DFT results

Q: What does r²SCAN give for an O atom (bonded to 1 In, 1 Ga and 1 Zn; 3.19 Å from the defect) at an O vacancy holding one H (charge -1; as H on metal; the missing O was bonded to 3 In; nearest metals In at 1.9 Å, In at 1.9 Å, In at 2.0 Å, Zn at 2.9 Å and Ga at 3.5 Å) in amorphous InGaZnO4 (cooled at 3 K/ps) (remark: such values missed their lab check; a learned potential made the glass; metals trap two of the electrons, and in HSE06 such forms are almost never as stable as charge +1; includes a lasting rearrangement of the glass)?
A: The C_Q(¹⁷O) is 4.59 MHz and the η_Q is 0.28.